Ni3P (space group I4/m) by r2SCAN meta-GGA -> formation energy -0.4 eV per atom [experiment: Ni3P (I-4): formation enthalpy -200.2 kJ/mol (298 K, relative to white phosphorus)]
tetragonal Pd2AuHg (space group P4/mmm, no. 123) by r2SCAN meta-GGA -> shear modulus 37 GPa, Young's modulus 103 GPa
SrCa3 (space group Pm-3m) by GGA-PBEsol -> density 2.00 g/cm³, energy above competing phases 13 meV/atom, states at Fermi level 1.41 per eV per atom
tetragonal BaAg2O2 (space group I4_1/amd, no. 141) by r²SCAN+rVV10 -> theoretical band gap 2.1 eV